DFT results

| compound | system | method | remark | isotropic ⁹¹Zr HFCC [MHz] |
|---|---|---|---|---|
| monoclinic HfO2 | Cu interstitial adjacent to a Zr substitutional on Hf, charge 0, spin 1/2, about C1 symmetry, nucleus: Zr with 7 O at 2.10 to 2.32 Å and 1 Cu at 2.55 Å, part of the defect and with the most spin | DD-PBE0 on HSE06 geometries | hardly checked against measurements for such a metal; this charge is never the stable one; much of the isotropic part may be the PAW potential's error; the isotropic part is numerically unsure by about 3 MHz; the orbital term is left out, and may be large; the isotropic part lacks core polarization | 15.1 |
| m-ZrO2 | Ti substitutional on Zr adjacent to a C substitutional on O, charge +1, spin 1/2, on the O site with 3 Zr at a mean 2.09 Å, about C1 symmetry, nucleus: Zr with 6 O at 2.04 to 2.28 Å and 1 C at 2.69 Å, 2.69 Å from the atom with the most spin | r²SCAN on HSE06 geometries | hardly checked against measurements for such a metal; this charge is never the stable one; the isotropic part is numerically unsure by about 3 MHz; the isotropic part lacks core polarization; in a test radical the isotropic part was over 25% off the all-electron value | -5.21 |